Computed values

* hafnon (HfSiO₄), H in an interstitial position next to a Hf vacancy defect, most favourable atomic arrangement for each defect charge: DD-r2SCAN (remark: not checked against measurements) transition level (-/3-) above E_v 2.56 eV, dε(-1/-3)/dP, referenced to the VBM 15 meV/GPa, pressure coefficient of E_C − ε(-1/-3) 9 meV/GPa
* baddeleyite-type HfO₂, Na dopant on a Hf site, net spin moment: 0 μB for charge -1, 1 μB for charge -2: HSE06 hybrid DFT (remark: one charge is never the lowest (negative U)) double acceptor level (-/2-) above E_v 1.69 eV, double acceptor level (-/2-) below E_c 4.03 eV